{"formula": "Co2Pd", "sg": "I4/mmm", "xc": "DFT (PBEsol)", "a [Å]": 2.604, "lattice parameter c [Å]": 10.53, "ρ_calc [g cm⁻³]": 10.43, "mean nearest-neighbour (NN) spacing [Å]": 2.457, "separation of the closest pair of atoms [Å]": 2.383}
{"formula": "GeSi4C", "sg": "P3m1", "case": "point defect As(Ge), 1-in-4 replacement", "xc": "DFT (r2SCAN)", "a [Å]": 3.690, "lattice parameter c [Å]": 8.943, "average of the 4 shortest interatomic distances from the doping site [Å]": 2.350, "relative change in volume per atom [%]": 1.039}
{"formula": "Rb2CaSnCl6", "sg": "R3", "case": "point defect Ba(Rb) (site 1 of 2), 1-in-6 replacement", "xc": "DFT (PBE)", "a [Å]": 7.902, "lattice parameter c [Å]": 18.30, "average of the 6 shortest interatomic distances from the doping site [Å]": 3.195, "relative change in volume per atom [%]": 0.357}
{"formula": "orthorhombic PtSi", "sg": "Pnma", "case": "Au substituting for Pt, 1 in 16", "xc": "DFT (PBEsol)", "a [Å]": 5.595, "b-axis lattice constant [Å]": 3.626, "lattice parameter c [Å]": 5.914, "average of the 10 shortest interatomic distances from the doping site [Å]": 2.704, "relative change in volume per atom [%]": 0.779}
{"formula": "InN", "sg": "F-43m", "case": "Cd substituting for In, 1 in 16", "xc": "DFT (r2SCAN)", "a [Å]": 5.010, "average of the 4 shortest interatomic distances from the doping site [Å]": 2.250, "relative change in volume per atom [%]": 0.317}
{"formula": "Bi3SbTe6", "sg": "Pm", "xc": "PBE+D3(BJ)", "a [Å]": 7.552, "b-axis lattice constant [Å]": 4.355, "lattice parameter c [Å]": 10.39, "ρ_calc [g cm⁻³]": 7.579, "mean nearest-neighbour (NN) spacing [Å]": 3.066, "lattice angle β of the conventional cell [°]": 104.0}
{"formula": "In3AlP3As", "sg": "P3m1", "case": "point defect Si(P) (next to 1 Al and 3 In), 16.7% Si doping", "xc": "DFT (r2SCAN)", "a [Å]": 4.109, "lattice parameter c [Å]": 13.80, "average of the 4 shortest interatomic distances from the doping site [Å]": 2.590, "relative change in volume per atom [%]": 0.929}
{"formula": "ordered Hf0.6Zr0.4C", "sg": "R-3m", "xc": "DFT (PBE)", "a [Å]": 3.304, "lattice parameter c [Å]": 40.47}
{"formula": "MnRh2O4", "sg": "I41/amd", "case": "point defect Bi(Mn), 1-in-4 replacement", "xc": "DFT (r2SCAN)", "a [Å]": 6.170, "lattice parameter c [Å]": 8.755, "average of the 4 shortest interatomic distances from the doping site [Å]": 2.216, "relative change in volume per atom [%]": 4.120}
{"formula": "α-SnS", "sg": "Pnma", "case": "Sb substituting for Sn, 1 in 16", "xc": "DFT (r2SCAN)", "a [Å]": 11.56, "b-axis lattice constant [Å]": 3.932, "lattice parameter c [Å]": 4.455, "average of the 3 shortest interatomic distances from the doping site [Å]": 2.576, "relative change in volume per atom [%]": -1.143}
{"formula": "bcc Fe", "case": "point defect Mn(Fe), 6.25% Mn doping", "xc": "DFT (PBEsol)", "a [Å]": 2.785, "average of the 8 shortest interatomic distances from the doping site [Å]": 2.402, "relative change in volume per atom [%]": -0.261}
{"formula": "In4TeSe2S", "sg": "P3m1", "xc": "PBE+D3(BJ)", "a [Å]": 4.060, "lattice parameter c [Å]": 16.69}
{"formula": "CaMg2S3O12", "sg": "P63/m", "case": "point defect Li(Mg), 1-in-4 replacement", "xc": "DFT (PBE)", "a [Å]": 8.553, "lattice parameter c [Å]": 7.407, "average of the 6 shortest interatomic distances from the doping site [Å]": 2.175, "relative change in volume per atom [%]": 0.219}
{"formula": "ordered Ge0.375Si0.625", "sg": "Pmm2", "case": "+1.5% biaxial strain in the (001) plane", "xc": "DFT (PBEsol)", "a [Å]": 3.969, "b-axis lattice constant [Å]": 7.935, "lattice parameter c [Å]": 5.458}
{"formula": "NaLiSn4As4", "sg": "P-1", "case": "point defect Ga(Sn) (site 1 of 2), 1-in-12 replacement", "xc": "DFT (r2SCAN)", "a [Å]": 4.012, "b-axis lattice constant [Å]": 6.942, "lattice parameter c [Å]": 9.265, "average of the 3 shortest interatomic distances from the doping site [Å]": 2.418, "relative change in volume per atom [%]": -0.203}
{"formula": "cubic CdSe", "sg": "F-43m", "observed": "a = 6.052 Å (cubic), density 5.66 g/cm³ (zinc blende)", "xc": "DFT (PBE)", "a [Å]": 6.184, "ρ_calc [g cm⁻³]": 5.375, "mean nearest-neighbour (NN) spacing [Å]": 2.678, "separation of the closest pair of atoms [Å]": 2.678}
{"formula": "Ge4SSe3", "sg": "Pm", "xc": "rVV10", "a [Å]": 4.507, "b-axis lattice constant [Å]": 3.889, "lattice parameter c [Å]": 11.13, "lattice angle β of the conventional cell [°]": 90.45}
{"formula": "BaPbNb2O6", "sg": "P4/mmm", "xc": "DFT (PBEsol)", "a [Å]": 4.057, "lattice parameter c [Å]": 8.108, "ρ_calc [g cm⁻³]": 7.794, "mean nearest-neighbour (NN) spacing [Å]": 2.193, "mean Pb–neighbor distance (12 nearest neighbors) [Å]": 2.862}
{"formula": "tetragonal Fe2As", "sg": "P4/nmm", "observed": "a = 3.634, c = 5.985 Å (Cu2Sb type)", "xc": "DFT (PBE)", "a [Å]": 3.670, "lattice parameter c [Å]": 5.784}
{"formula": "TiSn2Se6", "sg": "P-3m1", "case": "point defect Sb(Sn), 1-in-8 replacement", "xc": "PBE+D3(BJ)", "a [Å]": 3.743, "lattice parameter c [Å]": 17.89, "average of the 6 shortest interatomic distances from the doping site [Å]": 2.740, "relative change in volume per atom [%]": 0.013}
{"formula": "SiSn", "sg": "Cm", "xc": "DFT (PBEsol)", "a [Å]": 7.307, "b-axis lattice constant [Å]": 4.219, "lattice parameter c [Å]": 17.57}
{"formula": "Li", "sg": "Im-3m", "observed": "a = 3.509 Å (298 K, isotopically 7Li), density 0.534 g/cm³ (specific gravity)", "xc": "DFT (PBEsol)", "a [Å]": 3.435, "ρ_calc [g cm⁻³]": 0.569, "mean nearest-neighbour (NN) spacing [Å]": 2.975, "separation of the closest pair of atoms [Å]": 2.975}
{"formula": "Al4GeO8", "sg": "C2/m", "case": "point defect Co(Al) (6-fold site), 1-in-8 replacement", "xc": "DFT (PBEsol)", "a [Å]": 11.66, "b-axis lattice constant [Å]": 2.929, "lattice parameter c [Å]": 9.158, "average of the 6 shortest interatomic distances from the doping site [Å]": 1.922, "relative change in volume per atom [%]": -0.454}
{"formula": "2H-WS2", "case": "+4.5% biaxial strain in the (0001) plane", "observed": "unstrained WS2 (tungstenite, P63/mmc): a = 3.154, c = 12.362 Å", "xc": "PBE+D3(BJ)", "a [Å]": 3.296, "lattice parameter c [Å]": 11.96}